Task: estimate the ωB97M-V//ωB97X-D3(BJ) result for the gas-phase oxygen transfer Rh(C2H4)2(acac) + N2O → RhO(C2H4)2(acac) + N2 (acac: acetylacetonate) (remark: this method missed its lab check on transition metals' reaction enthalpies).
Answer: 298 K reaction enthalpy -30.9 kJ mol⁻¹, Gibbs free energy of reaction at 100 °C and 1 bar -42.8 kJ mol⁻¹, Gibbs free energy of reaction at 200 °C and 1 bar -46.0 kJ mol⁻¹, Gibbs free energy of reaction at 300 °C and 1 bar -49.4 kJ mol⁻¹ and Gibbs free energy of reaction at 400 °C and 1 bar -52.9 kJ mol⁻¹

Task: estimate the r²SCAN result for interstitial Sb in amorphous Ta$_{39}$Al$_{14}$N$_{47}$ (relaxed from the largest voids, site-averaged) (remark: a learned potential made the glass).
Answer: Bader charge of Sb at the saddle point of the lowest-barrier hop -1.00 e, Bader volume of Sb at the transition state of the easiest hop 27.0 Å³, magnetic moment of Sb at the saddle point of the lowest-barrier hop 0 μB and nearest-neighbour distance of Sb at the saddle point of the lowest-barrier hop 2.59 angstrom

Q: What does r²SCAN give for a substitutional Ir impurity at the C site in orthorhombic dimolybdenum carbide (Pbcn, no. 60)?
A: The net Bader charge of iridium is -1.25 e, the Ir magnetic moment is 0 μB, the relaxation volume ΔV$_{rel}$ is 14.9 Å³ and the d$_{min}$(Ir-Mo) is 2.30 angstrom.

Q: What does B3LYP-D4/C-PCM give for the first transition state in the aqueous cleavage of the Si-O bond of Si(SiH3)3-OH (a cluster model of silicon) by water (3 further explicit waters, in pure water, associative path; at this point: Si-O forms and H transfer)?
A: The Si–O distance to the leaving group is 1.795 angstrom, the magnitude of the imaginary vibrational frequency is 540 cm⁻¹, the bond-forming Si–O distance is 1.822 angstrom and the angle θ between the incipient bond and the bond to the leaving group (LG) is 87 deg.

Q: What does LC-ωPBE-D3(BJ)/SMD//B3LYP-D4 give for the aqueous oxidation of the Si-Ge bond of Si(OH)3-GeH3 (a cluster model of SiGe) by H2O2 with HF (3 further explicit waters, etchant at 1 mol/L, its parts already together, multistep oxidation) (remark: this method missed its lab check; in ωB97M-V/SMD it lies below a neighboring minimum, so is no barrier from that side)?
A: The Gibbs energy of activation for TS1 measured from the separated reactants (Si-O formation and H transfer, 25 °C) is 66.5 kJ mol⁻¹.

Task: estimate the r²SCAN+rVV10 on r²SCAN geometries result for interstitial Rh in amorphous Si$_{4}$O$_{5}$N$_{2}$ (averaged over cells with only the lowest-energy site of each counted) (remark: not checked against measurements; a learned potential made the glass).
Answer: (+2/+1) thermodynamic transition level above the valence band edge 0.03 eV, (+1/0) thermodynamic transition level above the valence band edge 1.35 eV and acceptor ionization energy (0/-1) 2.69 eV

Q: What does PBEsol on r²SCAN geometries give for a substitutional Ca impurity at the Ru site in cubic ruthenium aluminide (Pm$\bar{3}$m, no. 221) (chemical-potential range limited by precipitation of the pure elements or by vacancies forming spontaneously, without other compounds as competing phases) (remark: not checked against measurements)?
A: The solution energy of Ca under Ru-rich conditions, relative to bulk Ca is 2.37 eV and the solution energy of Ca under Al-rich conditions, relative to bulk Ca is 1.11 eV.

Q: What does r²SCAN give for Hf$_{0.5}$Zr$_{0.5}$O$_{2}$ (polar orthorhombic, No. 29) doped with Si and Ce on 3.12% and 3.12% of the cation sites respectively (unstressed, one Hf$_{15}$Zr$_{15}$SiCeO$_{64}$ SQS, uniform polarization inversion, SA-type oxygen displacement across the cation planes, Pbcm structure on the path) (remark: not checked against measurements)?
A: The energy barrier for polarization reversal is 171.5 meV per formula unit, the energy offset of the reversed-polarization state from the starting state, without dopant migration is 3.7 meV per formula unit and the half of the polarisation reversal 2P_s along the c-axis is 73.9 μC/cm2.

Task: estimate the binary-encounter-Bethe (BEB) theory on G0W0 levels//ωB97X-D3(BJ) result for gaseous Ru(CO)3(NH3) (name: amminetricarbonylruthenium) (remark: not checked against measurements).
Answer: ⟨σ$_{ion}$ v⟩ for Maxwellian electrons at kT_e = 2 eV 1.3e-15 m³/s, ⟨σ$_{ion}$ v⟩ for Maxwellian electrons at kT_e = 3 eV 7e-15 m³/s, ⟨σ$_{ion}$ v⟩ for Maxwellian electrons at kT_e = 5 eV 3.3e-14 m³/s and ⟨σ$_{ion}$ v⟩ for Maxwellian electrons at kT_e = 10 eV 1.5e-13 m³/s

Q: What does RPBE//rev-vdW-DF2 give for Ru(C5H7O2)3 adsorbed on B-modified Ru(10$\bar{1}$5) (10.6 B adatoms per nm²) (1.69 nm² cell, acac: acetylacetonate) (remark: the same calculation in rev-vdW-DF2 missed its lab check on clean surfaces; the surface itself rearranges; the program warned about an electronic state; the search may have missed a lower arrangement of the layer; the clean surface was searched harder than the layer; it binds differently on the clean surface)?
A: The adsorption energy penalty vs. the clean surface (positive = weaker binding) is 1.34 eV.

Q: What does LC-ωPBE + transition-state theory with a kT/h prefactor give for a Si•(O₂Si) dangling bond near the Si(111)/SiO$_{2}$ boundary (1.4 Å into the amorphous SiO2 from interface 1, total charge 0, reaction: Si• + NH3 → Si-NH2 + H) (remark: one path at one site in one model; the bonds that change differ from those named; the released atom ends up bonded, not free; only one step of a longer route, starting from an intermediate; not checked against measurements)?
A: The log10(k$_{rev}$/s⁻¹) with zero-point energy correction at 125 °C is 7.7 and the log10(k$_{rev}$/s⁻¹) with zero-point energy correction at 400 °C is 10.1.

Task: estimate the GGA-PBEsol result for Ti on Ta's site at the 1/2⟨111⟩ 71° mixed dislocation in Ta (Im-3m) (Burgers vector 1/2⟨111⟩, line along ⟨111⟩, glide plane (110), one defect per 8.5 Å of line).
Answer: distance between Ti and its closest neighboring atom in the bulk 2.84 angstrom and Löwdin charge of Ti in the bulk 0.39 e

Q: What does ωB97M-V/SMD//B3LYP-D4 with no outer waters give for the aqueous conversion of [Pb(C4H3O6)(H2O)]⁻ (distorted seesaw, singlet, ligand bound by 1 alcohol O, 1 alcohol OH and 1 carboxyl O, protonated at coordinated alcohol O) to [Pb(C4H3O6)]⁻ (trigonal pyramidal, singlet, ligand bound by 1 alcohol O and 2 carboxyl O, protonated at alcohol O) (balanced by liquid water; ligand, in any protonation state: L-tartrate) (remark: not checked against measurements)?
A: The standard free energy change ΔG° at 25 °C is -13.9 kJ mol⁻¹.

Q: What does HSE06 on r²SCAN geometries give for a Ga atom (bonded to 5 O at 1.89 to 2.08 Å) in amorphous mixed oxide of indium, gallium and zinc in the atomic proportions 1:4:1 (defect-free quenched configuration #6) (remark: such values missed their lab check; a learned potential made the glass; the sign means little, as η is near 1)?
A: The C_Q (e²qQ/h) of ⁷¹Ga is 10.7 MHz.

Task: estimate the PW6B95-D3(BJ)//ωB97X-D3(BJ) result for the gas-phase Ni(CH$_{3}$)Cl···Al(CH$_{3}$)$_{3}$ adduct formed prior to ligand exchange to Ni(CH$_{3}$)$_{2}$ and Al(CH$_{3}$)$_{2}$Cl (multiplicity = 3) (remark: not checked against measurements).
Answer: enthalpy minus the summed enthalpies of the isolated reactants, all at 298 K -124.3 kJ mol⁻¹

Task: estimate the RPBE//r²SCAN+rVV10 result for the reaction O-H* + O-AlMe(OiPr)* → (O)2Al(OiPr)* + CH4 (later ligand exchange; following O-H* + AlMe2(OiPr) → O-AlMe(OiPr)* + CH4; the grafted Al is bonded to one O and one OH of the surface) on OH-terminated amorphous Ta$_{2}$O$_{5}$ (4.7 OH/nm²) (cell cross-section 1.27 nm² parallel to the surface) (remark: not checked against measurements; may be largely strain; one patch of a glass that a learned potential made).
Answer: overall reaction energy, products separated -0.64 eV, E$_{rxn}$, adsorbed final state, no desorption -0.60 eV and desorption energy of the gaseous product -0.04 eV

Task: estimate the rev-vdW-DF2 result for gaseous Al(C13H25N2)(C4H9)2 (C13H25N2 has SMILES CC(=CC(C)=NC(C)(C)C)[N-]C(C)(C)C, C4H9 has SMILES [CH2-]C(C)C) (from the crystal with space group P21/c, 4 formula units per primitive cell).
Answer: dipole moment 2.63 D, average Al–N bond length 1.961 angstrom and average Al–C bond length 2.016 angstrom

Q: What does HSE give for an O atom (bonded to 2 Si at 1.62 to 1.66 Å with an angle of 118°; 5.2 Å from the defect's centre; 1.2 Å into the amorphous SiO2 from the interface) at an O vacancy (charge -1; spin moment 1 μB; 2.5 Å into the monoclinic HfO2 from the interface) in a stack of monoclinic HfO$_{2}$(001)/amorphous SiO$_{2}$ stack (remark: one small model of the interface)?
A: The net charge on O from ground-state IAO population analysis is -0.93 e.

Q: What does PBEsol on r²SCAN geometries give for Ag_Ru in a-Ru$_{72}$B$_{28}$ (mean across local environments, one per site) (remark: not checked against measurements; a learned potential made the glass)?
A: The E$_{sub}$ (vs. bulk Ag and bulk Ru) is 1.39 eV.

Task: estimate the rev-vdW-DF2//r²SCAN+rVV10 result for the reaction Al* + pyridine(g) → Al(py)* (py = pyridine) at a top Al atom (originally bonded to 5 F) on amorphous form of AlF$_{3}$ (simulation cell with a 1.39 nm² cross-section parallel to the surface) (remark: not checked against measurements; one site of one small amorphous model).
Answer: ΔE$_{rxn}$ for the ligand-uptake step -1.22 eV

Task: estimate the B2GP-PLYP-D3(BJ)//ωB97X-D3(BJ) result for the gas-phase dissociative ionization e⁻ + Fe(CO)3(py) → Fe(CO)2(py) + CO⁺ + 2 e⁻ (py: pyridine) (remark: not checked against measurements; spin-contaminated).
Answer: thermochemical threshold at 0 K 15.98 eV

Q: What does PBEsol with a finer k-mesh on r²SCAN+rVV10 geometries give for a shorted capacitor of polar (Pca21) Hf0.5Zr0.5O2 (001) between Ag(111) electrodes (8 cation planes thick, ordered alloy, fcc Ag strained to fit the film, abrupt single-domain model, polarization counted from cubic fluorite, polarized from bottom to top, with one O moved from the film's outermost layer into the electrode at the top interface, one per 79 Å², neutral cell) (remark: the same calculation in r2SCAN+rVV10 missed its lab check; includes a change in the film far from the defect)?
A: The O transfer energy from the film into the electrode is 4.21 eV.

Q: What does RPBE//r²SCAN+rVV10 give for the ligand transfer Cl* + SiI(CH3)3 → I* + SiCl(CH3)3, which hands I to a top Mg atom (originally bonded to 5 Cl) on MgCl$_{2}$(10$\bar{1}$4) surface (simulation cell with a 1.56 nm² cross-section parallel to the surface) (remark: r2SCAN+rVV10 missed its lab check on barriers; includes a rearrangement after desorption)?
A: The effective activation energy E$_{a}$,eff (largest uphill climb from any state to a later one, desorption included) is 1.49 eV.

Q: What does HSE give for Pt in an interstitial position in orthorhombic tantalum(V) nitride (remark: a lower state may be missing; spin-orbit coupling matters here, and is left out; less sure for a partly filled d or f shell; this method missed its lab check)?
A: The (+2/0) thermodynamic transition level above the valence band edge is 1.51 eV and the (+2/0) thermodynamic transition level below the conduction band edge is 0.76 eV.

Task: estimate the rev-vdW-DF2 result for solid Y(thd)3(C7H10N2) (C7H10N2 has SMILES CN(C)c1ccncc1) (molecular crystal, s.g. P21, 2 f.u. per primitive cell, hypothetical, terbium-analogue packing).
Answer: dens. 1.229 g cm⁻³ and lattice parameter (unique axis) 18.766 angstrom

Q: What does r²SCAN-D4/SMD//B3LYP-D4 with no outer waters give for the aqueous conversion of [WO2(C6H4NO2)(OH)2]⁻ (distorted octahedral, singlet, ligand bound by 1 carboxyl O and 1 ring N) to [WO3(C6H4NO2)(H2O)]⁻ (octahedral, singlet, ligand bound by 1 carboxyl O and 1 ring N) (balanced by liquid water; ligand, in any protonation state: picolinate) (remark: not checked against measurements)?
A: The standard free energy change ΔG° at 25 °C is 11.0 kJ mol⁻¹.

Q: What does HSE give for F on O's site next to Ti on Hf's site in HfZrO4 (Pc) (polar orthorhombic phase, Hf and Zr in alternate (001) planes, charge +2, spin 1/2, on the O site with 1 Hf and 2 Zr at a mean 2.11 Å, about C1 symmetry, nucleus: F with 2 Zr at 2.11 to 2.24 Å and 1 Ti at 2.44 Å, part of the defect, 2.75 Å from the atom with the most spin) (remark: in a test radical the isotropic part was over 25% off the all-electron value)?
A: The isotropic ¹⁹F hyperfine coupling constant is -9.86 MHz and the anisotropic hf coupling A$_{aniso}$ of ¹⁹F (A∥ = A$_{iso}$ + 2A_aniso) is 1.44 MHz.

Q: What does rev-vdW-DF2//r²SCAN+rVV10 give for the reaction Ga* + F* + Hdmae(g) → Ga(dmae)* + HF(g) (dmae = 2-dimethylaminoethoxide) at a top Ga atom (originally bonded to 5 F) on fivefold-coordinated site on GaF$_{3}$(01$\bar{1}$2) (simulation cell with a 2.01 nm² cross-section parallel to the surface) (remark: not checked against measurements)?
A: The ΔE$_{rxn}$ for the ligand-uptake step is -1.33 eV.

Task: estimate the ωB97M-V//ωB97X-D3(BJ) result for the reactant complex of the gas-phase protolysis Nb((CH3)3CN)(N(CH3)2)3 + (CH3)3CNH2 → Nb((CH3)3CNH)((CH3)3CN)(N(CH3)2)2 + HN(CH3)2 (spin singlet) (remark: not checked against measurements).
Answer: enthalpy minus the summed enthalpies of the isolated reactants, all at 298 K -36.7 kJ mol⁻¹

Q: What does GGA-PBEsol give for PtAl2 (Fm-3m) (fluorite-type structure, in compression along [110], other stresses relaxed) (remark: not checked against measurements; in r2SCAN an instability sets in before the peak)?
A: The ideal compressive strength (first maximum of the true stress) is 3.70 GPa and the nominal compressive strain at the stress maximum is 6.6 %.

Q: What does ωB97X-D3(BJ) give for an intermediate of the gas-phase ligand exchange Mo(CH2CHCH2)Cp(CO)2 + BCl3 → MoCpCl(CO)2 + BCl2CH2CHCH2 (S = 0, new bonds formed and old bonds not yet broken)?
A: The Mo-C bond length (bond that breaks during the reaction) is 2.29 angstrom, the Mo-C Mayer bond order (bond broken by the reaction) is 1.31, the B-Cl bond length (bond that breaks during the reaction) is 2.02 angstrom, the B-Cl Mayer bond order (bond broken by the reaction) is 0.68, the Mo–Cl separation for the bond created by the reaction is 2.50 angstrom and the Mo-Cl Mayer bond order (bond formed by the reaction) is 0.70.

Task: estimate the LAK on r²SCAN geometries result for cubic ZnS (F-43m) with a 1.56% I fraction on the S sublattice (4.0×10²⁰ cm⁻³) (periodic charge-neutral doping, pristine r2SCAN lattice constants, SOC not included) (remark: not checked against measurements).
Answer: E$_{F}$ − E$_{C}$ (rigid-band approximation, undoped host at the same electron concentration) 0.680 eV and density of states at the Fermi energy for a rigid-band model of the pristine host with equal electron density 1.2e+21 per eV per cm³